DFT results

Compound & Symmetry & Theory & Remark & Energy relative to the composition-weighted average of Cs$_{2}$PdCuCl$_{6}$ and Rb$_{2}$PdCuCl$_{6}$ in their I4/mmm forms [meV/atom] \\
\hline
CsRbPdCuCl6 & I-4m2 & DFT (r2SCAN) & doubtful: the cell and its end members may not have kept one structure & 2.344 \\